| Compound | Symmetry | System | Functional | Remark | Result |
|---|---|---|---|---|---|
| gallium nitride (GaN) | - | N–N complex (Nᵢ–Nᵢ), charge +1, spin 1/2, about C1 symmetry, nucleus: Ga with 4 N at 1.85 to 2.01 Å and 2 Ga at 2.72 to 2.73 Å, 1.85 Å from the atom with the most spin | HSE06 | the isotropic part lacks core polarization | isotropic ⁶⁹Ga hyperfine coupling a 45.2 MHz; axial ⁶⁹Ga hyperfine coupling b (A∥ = a + 2b) 3.76 MHz |
| Si₃₀B₈O₇₂ model of borosilicate glass with four B for every 15 Si | - | reaction Si-O + H2O → Si-OH + H-O of one molecule with one Si-O bond, at one 1.63 Å bond picked as typical, with the attacked Si bonded to 4 O, and the leaving O to 2 Si at an angle of 124° to the bond | r2SCAN on r2SCAN+rVV10 geometries | the same calculation in r2SCAN+rVV10 missed its lab check on reaction energies; the glass is a bond-switching model | reaction energy (from the free gas and the empty glass, negative if favourable) 0.41 eV |
| low-density a-InGaZnO₄ (ρ = 5.24 g/cm³) | - | In atom (bonded to 6 O at 2.07 to 2.24 Å), defect-free, quenched sample 1 | HSE06 on r2SCAN geometries | such values missed their lab check, which had only other elements; a learned potential made the glass | quadrupole coupling C_Q of ¹¹⁵In 195 MHz |
| 4H-silicon carbide | - | Si-vacancy-assisted migration of Si-site Se, path: the lowest for long-range travel within one plane, charge +1 | DD-r2SCAN | not checked against measurements | migration barrier 6.18 eV |
| dissociative electron attachment to gas-phase SbOF₃ yielding SbF₃⁻ + O | - | - | r2SCAN-D4//ωB97X-D3(BJ) | not checked against measurements | thermochemical threshold energy at 0 K 0.97 eV |
| isolated neutral Cl–Nb diatomic system | - | lowest electronic state found, spin-unrestricted | scalar-relativistic CCSD(T) | unlike r2SCAN's | net number of unpaired spins (0.35 Å apart) 2; net number of unpaired spins (1.1 Å apart) 0.00; net number of unpaired spins (1.4 Å apart) 2; net number of unpaired spins (1.5 Å apart) 2 |
| zirconium diphosphide (ZrP₂) | Pnma, orthorhombic | r2SCAN structure, axes b < a < c | r2SCAN | - | ballistic conductance per area (across the (111) plane) 0.148 ×10¹⁵ S/m² |
| CF adsorbate on a clean TiSi₂(001) substrate (C54 phase) | - | coverage 0.64 per nm², intact | optB88-vdW | the thin slab distorts; the surface is metastable, as it has a lower form; at best metastable, as a reacted form is lower in r2SCAN+rVV10 | shortest bond from adsorbate C to surface Si 1.86 Å |
| amorphous InGaZnO_x (In/Ga/Zn molar ratio 3/1/2) | - | In atom (bonded to 5 O at 2.08 to 2.19 Å), defect-free, quenched sample 6 | r2SCAN | such values missed their lab check, which had only other elements; a learned potential made the glass | quadrupole coupling C_Q of ¹¹⁵In 127 MHz; field-gradient asymmetry η 0.55 |
| P substituting for Cu at the coincidence interface of Al-terminated θ-CuAl2(001) with TiN(001) | - | one solute atom per 0.72 nm², matched at 1:4 surface cells, rotated by 0°, TiN strained by 0.3% and 0.3% | PBEsol | the same calculation in r2SCAN missed its lab check; an idealized interface, with no sites tried inside the TiN | Rice-Wang change in the work of separation per solute atom (negative if embrittling) (solute on the CuAl2 fracture surface) -1.02 eV |
| H atom transfer from adsorbed COOH to the Si-terminated Mo₃Si(110) surface, leaving CO₂* | - | - | rev-vdW-DF2 | not checked against measurements | reaction energy (each species adsorbed separately) 0.07 eV |
| ReGe2 | C2/m | r2SCAN structure, axes b < c < a | PBEsol + Boltzmann transport with a constant mean free path | the same calculation in r2SCAN missed its lab check; a component's sign depends on the scattering that is assumed; so anisotropic that a polycrystal's value can lie far from the mean | ordinary weak-field Hall coefficient at 295 K (negative if electron-like) (averaged over directions) 3.58 ×10⁻¹⁰ m³/C |
| the aqueous conversion of [Ni(C2H6O7P2)(H2O)4] (octahedral, triplet, ligand bound by 2 phosphoryl O, protonated at alcohol O and phosphoryl O ×2) to [Ni(C2H6O7P2)(H2O)3] (octahedral, triplet, ligand bound by 1 alcohol OH and 2 phosphoryl O, protonated at coordinated alcohol O and phosphoryl O ×2) | - | balanced by liquid water; ligand, in any protonation state: 1-hydroxyethane-1,1-diphosphonate | ωB97M-V/SMD//B3LYP-D4 with no outer waters | not checked against measurements | standard Gibbs energy change at 25 °C 9.4 kJ/mol |
| RP-phase Sr₂TiO₄ co-doped with 2 La at the Sr site and 2 Sc at the Ti site per 4 f.u. | - | lowest arrangement found, stress-free, space group Pc, the ideal Ruddlesden-Popper cell's axes a ≤ b | PBEsol | the same calculation in r2SCAN+rVV10 missed its lab check | soft-mode frequency along a 150 cm-1; soft-mode frequency along b 150 cm-1; soft-mode frequency along c 200 cm-1; soft-mode share of the ionic permittivity along a 0.21; soft-mode share of the ionic permittivity along b 0.21; soft-mode share of the ionic permittivity along c 0.29 |
| gas-phase dissociation c-C3F6O⁺ (rearranged) → C2F3O (SMILES F[C]1OC1(F)F) + CF3⁺ | - | parent molecule: hexafluoropropylene oxide | ωB97M-V//ωB97X-D3(BJ) | not checked against measurements | dissociation energy at 0 K 2.51 eV |
| germanium (Ge) | - | substitutional Cr atom, net spin 3 μB at charge -1 and 4 μB at charge -2 | DD-r2SCAN | the carrier changes its orbital on the way; one charge would lose its carrier to a band; this level is far from its measurements; such barriers missed their lab check, and real ones can be far lower | Marcus capture barrier (electron capture at charge -1) 0.08 eV; Marcus capture barrier (hole capture at charge -2) 1.37 eV |